| Crystal | Symmetry | Case | Functional | Remark | Result | measured |
|---|---|---|---|---|---|---|
| CaF2-type cobalt disilicide | - | - | GFN1-xTB (tight binding) | - | G_VRH 44.67 GPa; Young's modulus E in the Hill approximation 123.4 GPa; elastic tensor component C11 219.5 GPa; elastic tensor component C12 150.7 GPa; elastic tensor component C44 53.21 GPa | Young's modulus = 160 GPa, C11 = 225 GPa (single crystal, 298 K, ultrasonic), C12 = 138 GPa (single crystal, 298 K, ultrasonic), C44 = 84 GPa (single crystal, 298 K, ultrasonic) |
| Zr2Ti2CoPt | C2/m | - | PET-OMat-S (machine-learned potential) | - | volume per atom 17 A^3/atom | - |
| HfO6Pb2Zr | No. 25 | - | LDA | doubtful: it includes the strain energy of another functional's geometry | formation energy per atom -2.9 eV atom⁻¹ | - |
| NiSn8Zn | No. 21 | +0.75% biaxial strain parallel to (100) | PET-MAD-S 1.6 (machine-learned potential) | - | energy relative to the unstrained structure 0.466 meV atom⁻¹; mean biaxial stress (tension positive) 0.389 GPa | - |
| O4PbSi | No. 65 | - | HSE | - | computed E_gap 1.3 eV | - |
| Nb3WS4Se4 | - | sheet, +3% uniaxial strain in its plane, at right angles to a shortest lattice vector | GGA-PBE | doubtful | workfunction 5.5 eV | - |
| Ac2SnZn | No. 225 | -1% biaxial strain parallel to (001) | MACE-MPA-0 (machine-learned potential) | - | energy relative to the unstrained structure 0.728 meV atom⁻¹; mean biaxial stress (tension positive) -0.349 GPa | - |
| N8Nb4Ta3Zr | No. 156 | +1.5% biaxial strain parallel to (0001) | r²SCAN | - | average DOS within approximately ±0.4 eV of the Fermi level 0.232 states/eV per atom; energy relative to the unstrained structure 10.93 meV atom⁻¹; mean biaxial stress (tension positive) 10.65 GPa | - |